First-principles data

| Crystal | Symmetry | Theory | Volume per atom [Å^3/atom] |
|---|---|---|---|
| Zr₂CoPtCu₂Sn₂ | No. 115 | HSE06 | 16 |